rubidium bismuth oxide RbBiO2 (space group No. 15); r2SCAN+U; theoretical band gap: 2.4 eV
AlVO4 (aluminium vanadate) (space group No. 14); r2SCAN; theoretical band gap: 3.8 eV
Ag2PS3 (space group C2/m); r2SCANh; theoretical band gap: 2.6 eV
BaH2 (barium hydride) (space group No. 129); G0W0 with spin-orbit coupling; theoretical band gap: 4.5 eV
Li2S2 (dilithium disulfide) (space group No. 58); HSE06; theoretical band gap: 2.8 eV
lithium nickel iron oxide Li3Ni4FeO8 (space group No. 2); r2SCAN+U; theoretical band gap: 0.2 eV
CaHfO3 (calcium hafnate) (space group No. 161); an optimally tuned hybrid with spin-orbit coupling; theoretical band gap: 7.2 eV
CsNbBr6 (cesium hexabromoniobate(V)) (space group No. 216); HSE06; theoretical band gap: 2.3 eV
lithium barium niobium nitride Li3Ba2NbN4 (space group No. 15); r2SCANh; theoretical band gap: 3.5 eV
Bi2InSe4I (space group C2/m); HSEsol; theoretical band gap: 1.7 eV
calcium nickel oxide CaNiO3 (space group No. 167); HSE06; theoretical band gap: 0.4 eV
lithium cadmium indium telluride LiCd2InTe4 (space group No. 121); HSE06; theoretical band gap: 1.9 eV
silver manganese fluoride Ag3Mn2F7 (space group No. 139); r2SCAN+U; theoretical band gap: 0.5 eV
BeBaSi2Te6 (space group No. 5); HSEsol; theoretical band gap: 1.2 eV
ordered Rb0.5K1.5S (space group No. 224); HSE06; theoretical band gap: 3.1 eV
NaNiSe (space group P4/nmm); r2SCAN+rVV10; theoretical band gap: 0.0 eV
ZnV2O4 (space group Fd-3m); PBE; theoretical band gap: 0.1 eV
TeSe (space group P1); HSE06; theoretical band gap: 1.0 eV; vs observed: Se0.5Te0.5 (alloy, P3121): optical gap 0.75 eV (approximate, nominal composition, optical absorption)
lanthanum actinium molybdenum nitride LaAcMo2N6 (space group No. 146); r2SCAN; theoretical band gap: 1.4 eV
rubidium strontium aluminum fluoride RbSrAlF6 (space group No. 82); HSE06; theoretical band gap: 9.1 eV
KAlO2 (space group Ima2); HSE06; theoretical band gap: 5.5 eV
LaCuOSe (lanthanum copper oxyselenide) (space group No. 129); r2SCANh; theoretical band gap: 2.6 eV; vs observed: band gap 2.8 eV (direct)
wurtzite iron mononitride (space group No. 186); PBE; theoretical band gap: 0.0 eV
samarium thorium nitride SmThN2 (space group No. 166); r2SCAN (remark: 4f levels left out); theoretical band gap: 0.0 eV
LiBa5Nb4O15 (space group R-3m); r2SCAN; theoretical band gap: 0.0 eV
lithium manganese oxide LiMn5O10 (space group No. 8); r2SCAN+U; theoretical band gap: 0.3 eV
potassium praseodymium sulfide KPrS2 (space group No. 166); HSE06 (remark: 4f levels left out); theoretical band gap: 3.1 eV
SnS (space group Cmc21); HSE06; theoretical band gap: 1.4 eV; vs observed: SnS (α, herzenbergite): band gap 1.1 eV (bulk)
CsSbCl6 (cesium hexachloroantimonate(V)) (space group No. 148); PBE; theoretical band gap: 1.9 eV
intermetallic Mn2NiPt (space group No. 139); PBE; theoretical band gap: 0.0 eV
NaBiF6 (sodium hexafluorobismuthate) (space group No. 148); HSE06; theoretical band gap: 5.3 eV
Na2TeCl6 (space group No. 148); G0W0 with spin-orbit coupling; theoretical band gap: 4.7 eV